First-principles data

0.25 ML O(fcc)/Ir(111)-(2×2), surface Ir atom (bonded to 9 Ir, and to Cl of the adsorbate; 1.2 Å below the adsorbate-free surface's top heavy atom; one of 2 alike) beside intact adsorbed ZrCl4, adsorbed at an areal density of 0.98/nm²; PBEsol ΔSCF on r²SCAN+rVV10 geometries (remark: its lab check passed, but had no case like this); Ir 4f7/2 core-level binding energy (CLBE, Fermi-level reference, aligned to one measured peak) 60.49 eV; Ir 4f7/2 CLS relative to the substrate component -0.32 eV